First-principles data

We ran PET-OMAD-S (machine-learned potential) on BiNbO4 in Cmmm and found that its shear modulus (Hill average) is 59.99 GPa and its Young's modulus (Hill average) is 159.3 GPa. When ilmenite-type cadmium metastannate (at a pressure of 3 GPa) is calculated with HSE06@PBE, the computed smallest direct gap is 2.920 eV. Experiment gives CdSnO3 (ilmenite, R-3) at ambient pressure a band gap of 3.07 eV. When Ag6GeWS8 in Pm is calculated with PET-OMat-S (machine-learned potential), the volume is 23.5 Å³ per atom. We ran Tersoff (force field) on SiGe in Pmm2 (-1.5% biaxial strain in the (001) plane) and found that its lowest optical phonon at the zone centre (negative if imaginary) is 87.30 cm⁻¹. We ran HSE on Sn2HfRuO6 in No. 123 (at 16 GPa) and found that its net magnetic moment is 0.20 μB per atom. We ran PET-OMat-S (machine-learned potential) on HgBeS$_2$ in P3m1, No. 156 and found that its volume is 20.0 Å³ per atom. We ran r²SCAN on ErTaC2 in R-3m and found that its formation energy is -0.62 eV per atom. We ran GGA-PBEsol on Ba3MgNb2O9 in P-3m1 and found that its mean electron effective mass is 0.73 electron masses. We ran PET-OMAD-S (machine-learned potential) on Al$_3$AsSb$_2$ in P3m1, No. 156 (remark: without LO-TO splitting) and found that its highest zone-center phonon frequency is 348 cm⁻¹. When GeSi2O6 in C222 is calculated with PET-OMat-S+D3(BJ) (machine-learned potential), the volume is 14.7 Å³ per atom. We ran r²SCAN on CuZn$_2$GaSe$_4$ in R3m, No. 160 (-1% (0001) biaxial strain) and found that its density of states within about 0.2 eV of the Fermi level is 0.211 states/eV per atom, its energy relative to the unstrained cell is 1.866 meV/atom and its mean in-plane stress, positive in tension is -1.336 GPa. We ran optB88-vdW on Ge3Br2I4 in P-3m1 (-2% biaxial strain in the (0001) plane) and found that its computed smallest direct gap is 1.101 eV.